{"formula": "CoB₄O₇", "sg": "Cmcm, orthorhombic", "xc": "DFT-HSE06", "theoretical least direct gap [eV]": 5.14}